Simulation summary

We ran r2SCAN on GaIn2Ca [P4/mmm] and found that its worst-axis resistivity scaling figure of merit ρ0 × λ is 10.8 ×10⁻¹⁶ Ω m².